{"compound": "C2HgN2Se2", "space_group": "P21/c", "system": "-3% uniaxial strain along [010], other dimensions held", "method": "HSEsol", "computed E_g [eV]": 3.1}
{"compound": "ordered In0.6Al0.4P0.2Sb0.8", "space_group": "C2, no. 5", "system": "-1.5% biaxial strain in the (001) plane", "method": "DFT (PBEsol)", "computed E_g [eV]": 0.6}
{"compound": "Cu2ZnGeTe4", "space_group": "I-4", "system": "at 4.5 GPa", "method": "HSE06 hybrid DFT", "computed E_g [eV]": 0.6}
{"compound": "KHgNO3Cl2", "space_group": "P6_3/mmc, no. 194", "method": "CAM-B3LYP", "computed E_g [eV]": 8.1}